the strontium nickel osmium oxide SrNiOsO6 (P312, no. 149) was studied in r²SCAN+U, where its electron density of states mass equals 0.47 m_e, its effective density of conduction states at 300 K equals 8e+18 per cm³, its distance to the next conduction band of its spin equals 0.62 eV, its distance to the conduction bottom of the other spin equals 0.14 eV, its hole mass equals 3.2 m_e and its hole density of states mass equals 3.2 m_e.

Within r²SCAN+rVV10, Ba2InCrTe5 (Cmc21) is found to have an electron density of states mass of 1.6 m_e, an effective density of conduction states at 300 K of 5.2e+19 per cm³, a distance to the next conduction band of its spin of 0.29 eV, a hole mass of 0.52 m_e, a hole density of states mass of 0.68 m_e and an effective density of valence states at 300 K of 1.4e+19 per cm³.

Ba2Fe(BO3)2 (P-1) was studied in r²SCAN+U, where its electron density of states mass equals 21 m_e, its effective density of conduction states at 300 K equals 2.4e+21 per cm³, its distance to the next conduction band of its spin equals 0.01 eV, its hole mass equals 8.5 m_e, its hole density of states mass equals 9.8 m_e and its effective density of valence states at 300 K equals 7.7e+20 per cm³.

Tl3Ce2YS6 (C2/m) was studied in r²SCAN+rVV10, where its electron density of states mass equals 6.7 m_e, its effective density of conduction states at 300 K equals 4.3e+20 per cm³, its distance to the next conduction band of its spin equals 0.00 eV, its distance to the conduction bottom of the other spin equals 0.28 eV, its hole density of states mass equals 13 m_e and its effective density of valence states at 300 K equals 1.2e+21 per cm³.

the francium rubidium iodide FrRb3I4 (Cmmm, no. 65) was studied in r²SCAN+rVV10, where its electron density of states mass equals 0.34 m_e, its effective density of conduction states at 300 K equals 4.9e+18 per cm³, its distance to the next conduction band equals 0.62 eV, its hole mass equals 2.6 m_e, its hole density of states mass equals 4.5 m_e and its effective density of valence states at 300 K equals 2.4e+20 per cm³.

PbCsI2Cl (P4/mmm, no. 123) was studied in r²SCAN+rVV10, where its electron density of states mass equals 0.62 m_e, its effective density of conduction states at 300 K equals 1.2e+19 per cm³, its distance to the next conduction band equals 0.00 eV, its hole mass equals 0.17 m_e, its hole density of states mass equals 0.16 m_e and its effective density of valence states at 300 K equals 1.7e+18 per cm³.

the cesium cadmium gold telluride CsCdAuTe2 (Cmme, no. 67) was studied in r²SCAN+rVV10, where its electron density of states mass equals 1.5 m_e, its effective density of conduction states at 300 K equals 4.6e+19 per cm³, its distance to the next conduction band equals 0.09 eV, its hole mass equals 0.72 m_e, its hole density of states mass equals 0.88 m_e and its effective density of valence states at 300 K equals 2.1e+19 per cm³.

Within r²SCAN+rVV10, ordered InSe0.5S0.5 (R3m, no. 160) is found to have an electron density of states mass of 1.1 m_e, an effective density of conduction states at 300 K of 2.9e+19 per cm³, a distance to the next conduction band of 1.59 eV, a hole mass of 0.34 m_e, a hole density of states mass of 1.7 m_e and an effective density of valence states at 300 K of 5.8e+19 per cm³.